Calculated properties

Task: estimate the DFT (PBEsol) result for rhombohedral ZnSc$_{2}$SnO$_{6}$ (R3).
Answer: static permittivity 17.6

Q: What does DFT (PBEsol) give for BeZnTe2 (P-4m2) (+0.75% biaxial strain in the (001) plane)?
A: The static permittivity is 10.1.